Simulation summary

formula	space group	system	functional	remark	result
Co9 Ir1 Rh2	P6̄2m	(0001) biaxial strain, ε = +1.5%	PBE	-	spin polarisation near the Fermi level -35.65 %; largest spin moment on one atom 1.785 μB; energy relative to the unstrained cell 7.136 meV/atom; mean in-plane stress, positive in tension 6.459 GPa
La2RuVO6	P4/mmm	at 7.5 GPa	LDA	-	spin polarisation near the Fermi level 43.92 %
Ba1 Cu1 Fe1 O5 Y1	P4mm	(001) biaxial strain, ε = -0.5%	PBE	doubtful	spin polarisation near the Fermi level -11.49 %; mean in-plane stress, positive in tension -1.626 GPa
GdCo2Ge2	I4/mmm	-	r²SCAN	doubtful	spin polarisation near the Fermi level 12.38 %
Mo1 S4 V1	P6̄m2	using the MoVSe₄ cell parameters	optB88-vdW	-	spin polarisation near the Fermi level -48.73 %; largest spin moment on one atom 0.952 μB
Cr1 Cu1 Te2	P4/mmm	-	r²SCAN	-	spin polarisation near the Fermi level 35.76 %; largest spin moment on one atom 3.586 μB
TiTaRuCo	P4mm	+3% biaxial strain in the (110) plane	PBE	-	spin polarisation near the Fermi level 25.15 %; mean in-plane stress, positive in tension 8.273 GPa
cubic monostrontium ruthenate	Pm3̄m	-	r²SCAN	-	spin polarisation near the Fermi level -63.41 %
Ag1 Ti3	Pm3̄m	(001) biaxial strain, ε = -2%	PBE	doubtful	spin polarisation near the Fermi level -12.88 %
Cu1 O6 Pb2 Zn1	R3	-	PBE	-	spin polarisation near the Fermi level -87.10 %
La2 Mo1 N2 O2	P6̄m2	-	RPBE	doubtful	spin polarisation near the Fermi level -30.46 %; largest spin moment on one atom 0.601 μB
Ag3 Co3 Fe2	P4mm	uniaxial [001] strain of +0.75%	LDA	doubtful	spin polarisation near the Fermi level -56.03 %